Simulation summary

PBEsol gives CaIn2Te3S (C2) an average electron effective mass of 0.28 m_e. r²SCAN gives the (110) face of Mg5Pd4Sn (P4/mmm) (6.6 Å film) a calculated energy band gap of 0.00 eV.